Simulation summary

DFT-r2SCAN predicts that CoCu11Ni4 (space group R-3m, No. 166) (remark: the magnetic order is undecided) has a maximum magnetic moment on an individual atom of 2.01 μ_B, a magnetization of 0.29 T, an abs((N_↑ − N_↓)/(N_↑ + N_↓)) at EF of 49 % and an energy of the lowest non-ferromagnetic order relative to the ferromagnetic state of 0.0 meV per magnetic atom.
DFT-PBEsol gives C3Mo2Ta (space group P63/mmc, No. 194) a theoretical VBM–CBM gap of 0.00 eV.
r2SCAN+rVV10 predicts that CsIn4Ni3 (space group R-3m, No. 166) has a density of 6.91 g/cm³, an energy relative to competing phases of 28 meV/atom, a cohesive energy (E_coh) of 3.47 eV atom⁻¹ and a density of states at the Fermi energy of 0.68 per eV per atom.
r2SCAN+rVV10 gives selenium dioxide (space group P42/mbc, No. 135) a density of 4.24 g/cm³, an energy relative to competing phases of -198 meV/atom and a cohesive energy (E_coh) of 3.55 eV atom⁻¹. When it is measured, the density is 4.161 g/cm³ (downeyite, X-ray).
r2SCAN+rVV10 predicts that AsGa3In4O13 (space group R-3, No. 148) has a formation energy of -1.82 eV atom⁻¹.
DFT-r2SCAN predicts that the (21-30) surface of La6MoSb2 (space group P-62m, No. 189) has a specific surface energy of 0.74 J/m2.
r2SCAN+rVV10 predicts that LaSb3Se6 (space group P21/m, No. 11) has a compression modulus of 31 GPa.
r2SCAN+rVV10 predicts that As31In31MnSe (space group R3m, No. 160) has a compression modulus of 60 GPa.
DFT-r2SCAN predicts that B2 rhodium aluminide has an RMS Fermi velocity vF,rms of 7.73 10⁵ m/s, a Drude plasma frequency for E ∥ a of 5.06 eV, a plasma energy along the b direction of 5.06 eV and a plasma frequency ωp along c of 5.06 eV.
DFT-PBEsol predicts that the (210) surface of La3BN3 (space group P4/mmm) has a specific surface energy of 0.95 J/m2.
r2SCAN+rVV10 gives Al2Br6Pr3Tb3 (space group Fmmm, No. 69) a cell volume per atom of 29.8 Å³/atom.
DFT-r2SCAN gives Hf3TaPd5 (space group P4/nmm) a formation energy of -0.69 eV atom⁻¹.
r2SCAN+D4 gives molybdenum disulfide (space group C2/m, No. 12) a net magnetic moment μ of 0.00 μB per atom.
DFT-r2SCAN gives lutetium hafnate (space group C2/m, No. 12) a cell volume per atom of 15.6 Å³/atom.
DFT-HSE06 predicts that Cs7SbTe2 (space group P2/m, No. 10) has a theoretical VBM–CBM gap of 0.92 eV.
r2SCAN+rVV10 gives the (10-1) surface of K2PbSnCl6 (space group P21/c) a specific surface energy of 0.26 J/m2.
r2SCAN+rVV10 predicts that the (110) surface of As26BaLa27 (space group Pm-3m, No. 221) has a work function Φ of 3.05 eV.
r2SCAN+rVV10 gives BiGeHOSe3Sr (space group C2/m, No. 12) a formation energy of -1.05 eV atom⁻¹.
DFT-r2SCAN predicts that C16Hf15Mo (space group P63/mmc, No. 194) has a net magnetic moment μ of 0.00 μB per atom.
DFT-r2SCAN gives CoAl2VO6 (space group R3) a maximum magnetic moment on an individual atom of 2.44 μ_B, a magnetization of 0.00 T and an energy of the lowest non-ferromagnetic order relative to the ferromagnetic state of -10 meV per magnetic atom.
DFT-HSE06 gives FNaO4V2 (space group Pmmn, No. 59) a maximum magnetic moment on an individual atom of 0.69 μ_B, a magnetization of 0.00 T and an energy of the lowest non-ferromagnetic order relative to the ferromagnetic state of -12 meV per magnetic atom.
DFT-r2SCAN gives Co2Ni (space group Pnma, No. 62) an average formation energy E_f for a vacancy set of 1.72 eV.
DFT-PBEsol predicts that CaIrSi (space group P4/nmm, No. 129) has a formation energy of -0.82 eV atom⁻¹.
the study of doping limits (r2SCAN+rVV10, against HSE06's band edges) predicts that orthorhombic tin selenide (space group Pnma, No. 62) has a p-type Fermi-level pinning energy above the valence-band maximum of -0.40 eV and an n-type dopability limit below the conduction-band minimum (CBM) of -0.04 eV.